Calculated properties

| crystal | system | functional | remark | ΔEB(Ga 1s, initial state) with respect to the pristine-film Ga average [eV] | change in the atom's initial-state Ga 1s binding energy on introducing the defect [eV] |
|---|---|---|---|---|---|
| amorphous Ga₂O₃ | Ga atom (bonded to 5 O; 3.22 Å from the defect) at an O vacancy holding two H (charge +2; as one H on metal and a hydroxyl; the missing O was bonded to 3 Ga; nearest metals Ga at 1.8 Å, Ga at 1.9 Å, Ga at 2.2 Å, Ga at 2.8 Å and Ga at 2.9 Å) | r2SCAN | not checked against measurements; a learned potential made the glass; without the cell's charged background, about 0.2 eV higher per unit of positive charge; with the core hole its sign may differ | 0.47 | 0.27 |
| amorphous InGaZnO4 of low density (5.24 g/cm³) | Ga atom (bonded to 4 O; 3.76 Å from the defect) at interstitial H (charge -1; as H on metal; nearest metals In at 1.8 Å, In at 1.9 Å, Zn at 2.8 Å, Zn at 3.0 Å and Zn at 3.3 Å) | r2SCAN | not checked against measurements; a learned potential made the glass; usually not the lowest form at this charge; includes a lasting rearrangement of the glass; without the cell's charged background, about 0.2 eV higher per unit of positive charge; with the core hole its sign may differ | -0.28 | -0.18 |
| amorphous Ga-Zn oxide (Ga:Zn = 5:1) | Ga atom (bonded to 4 O; 3.91 Å from the defect) at an O vacancy holding one H (charge -1; as H on metal; the missing O was bonded to 3 Ga; nearest metals Ga at 1.5 Å, Ga at 1.7 Å, Ga at 2.1 Å, Ga at 3.2 Å and Ga at 3.4 Å) | r2SCAN | not checked against measurements; a learned potential made the glass; metals trap two of the electrons, and in HSE06 such forms are almost never as stable as charge +1; without the cell's charged background, about 0.2 eV higher per unit of positive charge; with the core hole its sign may differ | 0.03 | 0.30 |
| amorphous In-Ga-Zn oxide (In:Ga:Zn = 2:1:2) | Ga atom (bonded to 4 O; 2.35 Å from the defect) at interstitial H (charge +1; as a hydroxyl; nearest metals Ga at 2.3 Å, Ga at 2.3 Å, Zn at 2.7 Å, In at 2.8 Å and Zn at 3.0 Å) | r2SCAN | not checked against measurements; a learned potential made the glass; without the cell's charged background, about 0.2 eV higher per unit of positive charge; with the core hole its sign may differ | 0.09 | 0.23 |